| Crystal | System | Method | Remark | k_t^2 [%] |
|---|---|---|---|---|
| Sn-doped wurtzite Zn0.67Mg0.33O with Sn on 4.17% of cation sites and charge-compensating vacancies on 4.17% of cation sites | zero pressure, one Zn28Mg16Sn2O48 SQS | DFT (LDA) | not checked against measurements; functionals disagree widely | 24.0 |
| wurtzite Al0.67Sc0.33N with 8.33% Zn on the cation sublattice and 8.33% O on the anion sublattice | zero pressure, one Al28Sc16Zn4N44O4 SQS | DFT (LDA) | the same calculation in r2SCAN+rVV10 missed its lab check | 29.3 |
| As-doped wurtzite AlN (4.17% anion substitution) | Al48N46As2 supercell, zero stress | DFT-r2SCAN | the same calculation in r2SCAN+rVV10 missed its lab check | 5.5 |
| wurtzite-type GaN with Sc substituting 33.3% of the cations in c-axis-oriented columns | Ga32Sc16N48 supercell, zero stress | r2SCAN+rVV10 | not checked against measurements | 8.2 |
| Mg/Si co-substituted wurtzite AlN with cation-site fractions of 8.33% Mg and 8.33% Si | (0001) film, ε_xx = ε_yy = 0%, single SQS cell (Al40Mg4Si4N48) | r2SCAN+rVV10 | this method missed its lab check | 6.9 |
| wz-GaN with a cation-site In concentration of 16.7% | (0001) film, ε_xx = ε_yy = 0%, single SQS cell (Ga40In8N48) | DFT-PBEsol | not checked against measurements | 1.9 |
| Mg/Ti co-substituted wurtzite AlN with cation-site fractions of 8.33% Mg and 8.33% Ti | (0001) film, ε_xx = ε_yy = +2%, single SQS cell (Al40Mg4Ti4N48) | DFT (LDA) | the same calculation in r2SCAN+rVV10 missed its lab check | 21.1 |
| wz-Al0.67Sc0.33N with a cation-site Ga concentration of 16.7% | zero pressure, one Al24Sc16Ga8N48 SQS | DFT-PBEsol | the same calculation in r2SCAN+rVV10 missed its lab check | 19.5 |
| wz-AlN with a cation-site In concentration of 41.7% | zero pressure, one Al28In20N48 SQS | DFT (LDA) | the same calculation in r2SCAN+rVV10 missed its lab check | 5.3 |
| P-doped wurtzite Al0.75Sc0.25N (8.33% anion substitution) | zero pressure, one Al36Sc12P4N44 SQS | DFT (LDA) | the same calculation in r2SCAN+rVV10 missed its lab check | 16.4 |
| Li/V co-substituted wurtzite AlN with cation-site fractions of 16.7% Li and 16.7% V | zero pressure, one Al32Li8V8N48 SQS | DFT-HSE06 | the same calculation in r2SCAN+rVV10 missed its lab check; only r2SCAN+rVV10 found the lowest electronic state | 18.6 |
| wz-GaN with a cation-site Dy concentration of 8.33% | zero pressure, one Ga44Dy4N48 SQS | DFT (LDA) | not checked against measurements | 3.4 |